DFT results

crystal, space group, case, theory, maximum power factor per unit relaxation time (PF/τ) at 300 K [×10¹⁰ W/(m K² s)], maximum power factor per unit relaxation time (PF/τ) at 600 K [×10¹⁰ W/(m K² s)], maximum power factor per unit relaxation time (PF/τ) at 900 K [×10¹⁰ W/(m K² s)]
AgIn(SeO₄)₂, C2/m, electron transport, r²SCAN+SOC, 2.7, 7.5, 13